Crystal	Symmetry	System	Functional	Result
orthorhombic Ca2Sn	-	temperature: 300	DFT-HSE06	HSE06 lattice thermal conductivity κ_lat in the c direction at room temperature from the phonon Boltzmann equation 1.37 W/(m·K)
B6O	No. 166	temperature: 300, grain: 1	DFT-HSE06	HSE06 lattice thermal conductivity κ_lat in the c direction at room temperature from the phonon Boltzmann equation 217.85 W/(m·K)
Mg6TiO8	Fm-3m	temperature: 300	DFT-HSE06	HSE06 lattice thermal conductivity κ_lat in the c direction at room temperature from the phonon Boltzmann equation 11.57 W/(m·K)
hexagonal DyInO3	-	temperature: 300	DFT-HSE06	HSE06 lattice thermal conductivity κ_lat in the c direction at room temperature from the phonon Boltzmann equation 11.77 W/(m·K)
SiSeS	No. 14	temperature: 300	HSE06+D3	HSE06 lattice thermal conductivity κ_lat in the c direction at room temperature from the phonon Boltzmann equation 6.30 W/(m·K)
PbTi2O6	No. 60	temperature: 300, grain: 20	DFT-HSE06	HSE06 lattice thermal conductivity κ_lat in the c direction at room temperature from the phonon Boltzmann equation 4.56 W/(m·K)
weberite Sr2Sb2O7	-	temperature: 300	DFT-HSE06	HSE06 lattice thermal conductivity κ_lat in the c direction at room temperature from the phonon Boltzmann equation 3.12 W/(m·K); relative increase in HSE06 κ_ph at room temperature with all elements monoisotopic 0.21 %
LiBaSb	P63/mmc	temperature: 300	DFT-HSE06	HSE06 lattice thermal conductivity κ_lat in the c direction at room temperature from the phonon Boltzmann equation 3.04 W/(m·K)
CuHg2BSe4	No. 82	temperature: 300	DFT-HSE06	HSE06 lattice thermal conductivity κ_lat in the c direction at room temperature from the phonon Boltzmann equation 0.79 W/(m·K)
LiSi2N3	Cmc21	temperature: 300	DFT-HSE06	HSE06 lattice thermal conductivity κ_lat in the c direction at room temperature from the phonon Boltzmann equation 65.84 W/(m·K)
ordered Mg0.5Zn0.5S	No. 33	temperature: 300	DFT-HSE06	HSE06 lattice thermal conductivity κ_lat in the c direction at room temperature from the phonon Boltzmann equation 13.42 W/(m·K)
La4O4SeS2	No. 38	temperature: 300	DFT-HSE06	HSE06 lattice thermal conductivity κ_lat in the c direction at room temperature from the phonon Boltzmann equation 3.78 W/(m·K)
Cs3Nd(PO4)2	No. 11	temperature: 300	DFT-HSE06	HSE06 lattice thermal conductivity κ_lat in the c direction at room temperature from the phonon Boltzmann equation 0.63 W/(m·K)
Nb3Sb2Te5	I-43m	temperature: 300	DFT-HSE06	HSE06 lattice thermal conductivity κ_lat in the c direction at room temperature from the phonon Boltzmann equation 11.71 W/(m·K)
CoScTe	F-43m	temperature: 300	DFT-HSE06	HSE06 lattice thermal conductivity κ_lat in the c direction at room temperature from the phonon Boltzmann equation 16.81 W/(m·K)
Mg2CdZnSe4	No. 121	temperature: 300	DFT-HSE06	HSE06 lattice thermal conductivity κ_lat in the c direction at room temperature from the phonon Boltzmann equation 6.79 W/(m·K)